According to DFT-LDA, the perovskite polymorph of BaTiO3 ((001) film clamped to the lattice of SrRuO3, space group P4mm, pseudocubic axes a ≤ b) (remark: not checked against measurements; the cell is polar, so this may be a frozen ferroelectric's response) has an ionic contribution to the polarization based on formal charges of 23.4 μC/cm².
According to r2SCAN meta-GGA, cleavage on the (010) plane of NiSi in Pnma (MnP-type structure, axes b < a < c) (remark: this method missed its lab check; leaves out plastic flow and lattice trapping) has a Griffith fracture toughness K_Ic (min. over crack front orientations) of 0.93 MPa m^0.5 and a maximum Griffith mode-I fracture toughness over crack-front directions of 0.97 MPa m^0.5.
At the HSE06 hybrid DFT level, Ta on Hf's site in monoclinic HfO2 in P21/c (charge 0, spin 1/2, about C1 symmetry, nucleus: O with 2 Hf at 2.04 to 2.14 Å and 1 Ta at 2.05 Å, 2.05 Å from the atom with the most spin) (remark: the sign means little, as η is near 1) shows a ¹⁷O quadrupole coupling constant of -1.50 MHz and a ηQ of 0.91.
According to r2SCAN meta-GGA, the Σ21 (541)[-111] symmetric tilt grain boundary in bcc Mo has a closest Mo-Mo approach of 2.45 Å.
At the r2SCAN+rVV10 level, polar Pca2₁ orthorhombic Hf0.5Zr0.5O2 (stress-free, one quasi-random Hf16Zr16O64 cell) shows an average Bader charge of Hf of 2.73 e, an average Bader charge of Zr of 2.69 e and an average Bader charge of O of -1.36 e.
According to r2SCAN meta-GGA, an O atom (bonded to 3 In and 1 Zn; 2.98 Å from the defect) at an O vacancy holding one H (charge -1; as H on metal; the missing O was bonded to 3 In; nearest metals In at 1.9 Å, In at 1.9 Å, In at 2.0 Å, Zn at 2.9 Å and Ga at 3.5 Å) in amorphous InGaZnO4 (cooled at 3 K/ps) (remark: not checked against measurements; a learned potential made the glass; metals trap two of the electrons, and in HSE06 such forms are almost never as stable as charge +1; includes a lasting rearrangement of the glass; without the cell's charged background, about 0.2 eV higher per unit of positive charge; with the core hole its sign may differ) has an O 1s binding energy shift without final-state effects, relative to the O average in the defect-free film of 0.29 eV and an O 1s binding energy shift without final-state effects, relative to the same atom in the absence of the defect of -0.26 eV.
At the DFT-LDA level, strontium- and hafnium-codoped wurtzite GaN, with 25% and 25% of cation sites occupied, respectively (stress-free, one quasi-random Ga24Sr12Hf12N48 cell, single domain) (remark: not checked against measurements) shows a piezoelectric stress coefficient e33 of 1.82 C/m2, a piezoelectric stress coefficient e31 of -0.48 C/m2, a piezoelectric stress coefficient e15 of -0.31 C/m2 and an effective e31 of a clamped film of -1.61 C/m2.
At the PBEsol ΔSCF on r2SCAN+rVV10 geometries level, an F atom (bonded to Al of the surface) of reacted SF4 (split into FS (on Ru), F (on Al) and 2 × F (on Al and Ru)) on clean RuAl(110) (coverage 1.00 per nm²) (remark: not checked against measurements; other products may be lower) shows a core-level shift (CLS) of F 1s, after addition of the surface's pre-adsorption work function, with respect to the mean over the distinct F atoms bound to S in the free SF4 molecule of -5.02 eV.